DFT results

- boron orthophosphate in C2, No. 5: PBEsol relative energy E$_{rel}$ (reference: P3121 ordering) 230.8 meV per atom